| Compound | Symmetry | Case | Method | Remark | Midgap formation energy [eV] | Energetically most favorable charge state, Fermi level halfway between VBM and CBM [e] |
|---|---|---|---|---|---|---|
| 4H-SiC | - | phosphorus substituting for silicon, substitutional 2a site bonded to 4 C, mean bond length at the site 1.88 Å, atoms exchanged with the pure elemental phases | rev-vdW-DF2 with HSE06 band edges | not checked against measurements | 0.87 | 1 |
| monoclinic HfZrO4 | P21 | phosphorus substituting for zirconium, atomically ordered alloy, each species in equilibrium with its pure elemental phase | rev-vdW-DF2 with HSE06 band edges | not checked against measurements | 6.98 | 1 |